Q: What does r2SCAN give for a neutral Zr vacancy in HfZrCN in P4/mmm (32-atom cell)?
A: The density of states within about 0.4 eV of the Fermi level is 0.203 states/eV per atom.